First-principles data

Crystal	Symmetry	System	Functional	Result
CoSBr	Pmmn	sheet, 2 layers	rev-vdW-DF2	average DOS within approximately ±0.2 eV of the Fermi level 0.303 states/eV per atom
BaO12Sn2Sr3Zr2	I4mm	-	GGA-PBEsol	ΔH_f -2.82 eV atom⁻¹